Simulation summary

- Tl2CaFe3F12 (C2/m): r²SCAN+U energy above hull 32 meV/atom, density 4.67 g/cm³, formation energy with spin-orbit coupling -2.712 eV/atom
- BeTl2Cl4 (P21/m, monoclinic): r²SCAN+rVV10 shifted to the HSE06 gap refractive index at long wavelengths 1.96, electronic permittivity 3.84, refractive index at 589 nm 2.01, birefringence at long wavelengths 0.018, birefringence at 589 nm 0.018, Abbe number 26